{"compound": "diamond cubic silicon", "system": "substitutional Ti (Ti_Si), charge 0, atom: Si with 3 Si at 2.34 Å and 1 Ti at 2.51 Å, 2.5 Å from the defect", "method": "r²SCAN ΔSCF", "remark": "such values missed their lab check; one k-point can split like atoms by about 0.3 eV; the frozen core may make Si's shifts 10 to 20% too large", "core-level Si 2p binding-energy shift (relative to the perfect crystal) [eV]": -0.63, "initial-state part of the Si 2p shift (relative to the perfect crystal) [eV]": -0.60, "final-state (screening) part of the Si 2p shift (relative to the perfect crystal) [eV]": -0.03}
{"compound": "amorphous Ga2O3", "system": "O atom (bonded to 3 Ga at 1.85 to 1.91 Å) (the lower in coupling of 2 such), defect-free, quenched sample 1", "method": "r2SCAN", "remark": "such values missed their lab check; a learned potential made the glass", "quadrupole coupling C_Q of ¹⁷O [MHz]": 5.33, "field-gradient asymmetry η": 0.49}
{"compound": "polar orthorhombic HfO2 (space group 29) with cation-site Er at 6.25% and compensating O vacancies on 1.56% of the O sublattice", "system": "(001)-oriented film at 0% biaxial strain, single Hf30Er2O63 special quasirandom structure", "method": "PBEsol", "remark": "not checked against measurements; 4f levels left out", "calculated band gap (counting any defect levels) [eV]": 3.42}
{"compound": "SiCl4 on partially silylated alpha-cristobalite SiO2(101) with 2.4 OSiMe3 and 2.4 OH per nm²", "system": "not dissociated, surface concentration 0.61E14 cm-2", "method": "rev-vdW-DF2//r²SCAN+rVV10", "remark": "not checked against measurements; distant slab atoms move, so it may depend on the cell's size; one of several forms of this termination", "adsorption energy (negative if bound) [eV]": -0.34}